langasite-type Ba3Zn3P2TeO14, substitutional bismuth on the phosphorus site, sublattice concentration 1/4
functional: PET-OMAD-S (machine-learned potential)
substitution energy: 7.66 eV

monoclinic ordered Ta0.5Nb0.5Al3 in C2/m, monoclinic, neutral vacancy on the aluminum sublattice (next to 8 Al, 2 Nb and 2 Ta), 24-site supercell
functional: GGA-PBEsol
mean radial shift ⟨Δr⟩ of the defect's first neighbours (negative if inward): -0.027 Å
maximum host-atom displacement: 0.068 Å

CsRbAgInBr6 in F-43m, Mg substituting for Ag, 1 in 4
functional: GGA-PBEsol
lattice parameter a: 10.90 Å
⟨dNN⟩ (dopant site, 6-fold coordination): 2.657 Å
atomic volume change ΔΩ/Ω0: 0.478 %

monoclinic ordered ScSbSe0.5Te2.5 in Cm, monoclinic, (010) face, thickness t = 4.0 Å
functional: GGA-PBEsol
ionization energy: 5.03 eV

WMo3S4Se4 in Pm, neutral Mo-on-Se antisite (site 2 of 4), 24-atom cell
functional: rev-vdW-DF2
mean radial shift ⟨Δr⟩ of the defect's first neighbours (negative if inward): -0.099 Å
maximum host-atom displacement: 0.128 Å

orthorhombic ordered Hf0.5Zr0.5As2 in Pmn21, orthorhombic, (100) face, thickness t = 7.3 Å
functional: DFT-LDA
surface energy γ: 1.55 J m-2

tetragonal TaSiC2 in P-4m2, tetragonal
functional: GGA-PBE
near-Fermi-level density of states (DOS, window half-width ≈ 0.4 eV): 0.516 states/eV per atom

monoclinic HfSc3Ga2Al2 in C2/m, monoclinic
functional: MACE-MPA-0 (machine-learned potential)
remark: doubtful: the cell and its end members may not have kept one structure
Sc2GaAl–Hf2GaAl mixing energy (Cmmm endmembers as reference): 10.56 meV atom⁻¹

Cd3S2Se in P31m, neutral Se vacancy, 36-atom cell
functional: PBE0@PBE
calculated largest energy gap near the Fermi level: 3.209 eV
calculated electronic gap between occupied and empty levels: 3.209 eV

tetragonal ordered PbZr0.5Ti0.5O3 in I4mm, tetragonal, substitutional fluorine on the oxygen site (site 2 of 3), 16.7% F doping
functional: WC
remark: doubtful: the moment doesn't fit the electron count, so bands are partly filled on this k-mesh
net μ_spin per cell: 0.855 μ_B
max. atomic spin moment ms: 0.550 μ_B

tetragonal AuSbS2 in P4mm, tetragonal
functional: PET-MAD-S 1.6 (machine-learned potential)
remark: doubtful: it includes the strain energy of another functional's geometry
E_f: 0.05 eV atom⁻¹

Al2Cu in Immm, (001) surface, 8.3 Å film
functional: RPBE
E_vac − EF: 4.03 eV

orthorhombic PdPtGe2 in Pmn21, orthorhombic
functional: SevenNet-l3i5 (machine-learned potential)
transverse wave speed cT in a polycrystalline solid: 1.498 km s⁻¹
θD^el: 197.2 K

fcc rhodium, (110) face, thickness t = 6.7 Å
functional: DFT-LDA
remark: doubtful: it includes the strain energy of another functional's geometry
surface energy γ: 3.00 J m-2

K2MoO4 in Fd-3m, V substituting for Mo, 12.5% V
functional: r²SCAN
lattice parameter a: 9.917 Å
⟨dNN⟩ (dopant site, 4-fold coordination): 1.721 Å
atomic volume change ΔΩ/Ω0: -0.372 %

Cu2GaAlO4 in P-3m1, (11-20) surface, 5.9 Å film
functional: GGA-PBEsol
conduction band minimum below the vacuum level: 3.96 eV

cubic TaNiSi in F-43m, cubic, (110) face, thickness t = 4.0 Å
functional: GGA-PBEsol
mean nearest-neighbour distance: 2.361 Å
extent of the slab's atomic coordinates along the surface normal: 2.074 Å
min. internuclear distance: 2.315 Å

zinc-blende Si0.5Ge0.5, (110) face, hydrogen-terminated film, 9.8 Å thick
functional: GGA-PBE
conduction band minimum below the vacuum level: 3.39 eV

TiNiSi2, (100) film, about 8 Å thick (on the ordered crystal's own axes), with Ta for the outermost Ti
functional: r²SCAN
E_vac − EF: 4.47 eV

C15 ZrV2 in Fd-3m
functional: AM05
near-Fermi-level density of states (DOS, window half-width ≈ 0.4 eV): 1.815 states/eV per atom

B20 CoGe in P213, (001) surface, 6.9 Å film
functional: DFT-LDA
E_vac − EF: 4.52 eV

orthorhombic FeB (iron monoboride) in Cmcm, orthorhombic, (001) face, thickness t = 4.4 Å
functional: DFT-LDA
near-Fermi-level density of states (DOS, window half-width ≈ 0.2 eV): 0.881 states/eV per atom
degree of spin polarisation around EF: -52.90 %
max. atomic spin moment ms: 1.526 μ_B

HfTi3Si8 in C222, neutral Ti vacancy (site 2 of 2), 36-atom cell
functional: vdW-DF-cx
near-Fermi-level density of states (DOS, window half-width ≈ 0.4 eV): 0.401 states/eV per atom

SrH4O3 in Pmc21, sheet, 1 layer
functional: HSE06@PBE
ionization energy: 7.20 eV